Calculations on K₂Li₂PtO₄ (C2/m) (+0.5% uniaxial strain along [001]) with HSE06 yield a calculated direct band gap of 3.317 eV, a strain energy Es of 0.088 meV/atom and a tension-positive uniaxial stress of 0.462 GPa.